A 2D form of trigonal AlGaTe<sub>2</sub> (space group P3m1, No. 156) (3 monolayers) was studied in HSE06@PBE (remark: doubtful), where its ionization potential (IP) equals 5.17 eV.

A 2D form of monoclinic SSe<sub>3</sub>Sn<sub>2</sub> (space group Pm, No. 6) (2 monolayers) was studied in rev-vdW-DF2 (remark: doubtful), where its ionization potential (IP) equals 6.34 eV.

Within RPBE, the (001) surface of karrooite (MgTi2O5) (space group Cmcm) (5.1 Å film) is found to have an ionization potential (IP) of 5.59 eV.

A 2D form of BrCl<sub>3</sub>N<sub>4</sub>Zr<sub>4</sub> was studied in r2SCAN meta-GGA (remark: doubtful), where its ionization potential (IP) equals 6.81 eV.

chalcopyrite AgInSe<sub>2</sub> (110) (thickness t = 4.4 Å) was studied in DFT (PBE), where its ionization potential (IP) equals 5.85 eV.

The (110) surface of CdSe (space group Fm-3m) (8.0 Å film) was studied in DFT (PBE), where its ionization potential (IP) equals 4.98 eV. Measurements on CdSe (phase not stated) find an ionisation energy of 6.62 eV (single crystal, (110) face, 1x1 surface).

rhombohedral AlGa<sub>2</sub>In<sub>2</sub>P<sub>5</sub> (11-20) (space group R3m, No. 160) (thickness t = 8.0 Å) was studied in DFT (PBE), where its ionization potential (IP) equals 5.40 eV.

Within r²SCAN+rVV10, a 2D form of monoclinic Mo<sub>2</sub>S<sub>3</sub>Se (space group P2<sub>1</sub>/m, No. 11) (2 monolayers) is found to have an ionization potential (IP) of 5.89 eV.

The (110) surface of zinc-blende SiGe (space group F-43m) (15.7 Å film, hydrogen-capped) was studied in HSE06@PBE, where its ionization potential (IP) equals 4.82 eV.

Within r²SCAN+rVV10, a 2D form of rhombohedral BiGeSbSe<sub>4</sub> (space group R3m, No. 160) (1 monolayer) (remark: doubtful) is found to have an ionization potential (IP) of 5.12 eV.

trigonal MnOTeZn (11-20) (space group P3m1, No. 156) (thickness t = 7.8 Å) was studied in DFT (PBE), where its ionization potential (IP) equals 4.79 eV.

Within DFT-LDA, rhombohedral Ca<sub>2</sub>SeTe (11-20) (space group R-3m, No. 166) (thickness t = 4.4 Å) is found to have an ionization potential (IP) of 4.82 eV.

A 2D form of trigonal BrPPt (space group P3m1, No. 156) (2 monolayers) was studied in DFT-LDA (remark: doubtful), where its ionization potential (IP) equals 5.43 eV.

orthorhombic K<sub>2</sub>Se<sub>3</sub> (110) (space group Cmc2<sub>1</sub>, No. 36) (thickness t = 6.0 Å) was studied in DFT-LDA, where its ionization potential (IP) equals 4.40 eV.

tetragonal O<sub>4</sub>TaTi (110) (space group I4<sub>1</sub>md, No. 109) (thickness t = 4.8 Å) was studied in r2SCAN meta-GGA, where its ionization potential (IP) equals 4.19 eV.

Within DFT (PBE), trigonal AsIn<sub>2</sub>P (11-20) (space group P3m1, No. 156) (thickness t = 8.4 Å) is found to have an ionization potential (IP) of 5.23 eV.